Calculated properties

We ran ωB97M-V/SMD//B3LYP-D4 with no outer waters on aqueous [Zn(SO4)(OH)(H2O)4]⁻ (octahedral, singlet, ligand bound by 1 sulfuryl O; ligand, in any protonation state: sulfate) and found that its Wiberg bond order from Zn to the ligand's sulfuryl O is 0.13, its Wiberg index W_Zn–OH is 0.22, its lowest Zn–H2O bond order (Wiberg) is 0.08 and its maximum Zn–OH₂ Wiberg bond index is 0.10.